Computed values

formula  case  functional  remark  result
5-layer stack of WSe2 in AbA CaC BcB AbA BaB stacking  stacking listed bottom to top, anions in uppercase  LDA  not checked against measurements  valence-band maximum (VBM) vs. vacuum above the slab -4.966 eV; conduction band minimum relative to the top vacuum level -4.051 eV
5-layer stack of MoS2 in AbA BcB CbC AcA CbC stacking  stacking listed bottom to top, anions in uppercase  HSE06 on r²SCAN+rVV10 geometries  not checked against measurements  valence-band maximum (VBM) at Γ vs. vacuum above the slab -5.773 eV; VBM weight on layer 1 from the bottom 6 %; VBM weight on layer 2 from the bottom 27 %; VBM weight on layer 3 from the bottom 39 %; VBM weight on layer 4 from the bottom 23 %; VBM weight on layer 5 from the bottom 5 %
a 5-layer stack of BN in Ab Ca Ac Cb Bc stacking  sites lettered from the bottom, anions in capitals  rev-vdW-DF2  not checked against measurements  valence-band maximum (VBM) vs. vacuum above the slab -5.918 eV; conduction band minimum relative to the top vacuum level -1.736 eV
3R-stacked bilayer WS2 (AbA BcB)  +4% equibiaxial strain, bottom-up stacking notation, uppercase anions  HSE06 on r²SCAN+rVV10 geometries  not checked against measurements  valence-band maximum (VBM) at Γ vs. vacuum above the slab -5.543 eV; VBM weight on layer 1 from the bottom 45 %; VBM weight on layer 2 from the bottom 55 %; energy of the conduction band bottom at K with the top-side vacuum level set to zero -4.609 eV; wavefunction weight on layer 1 from the bottom at the conduction band edge Ec 100 %; wavefunction weight on layer 2 from the bottom at the conduction band edge Ec 0.00 %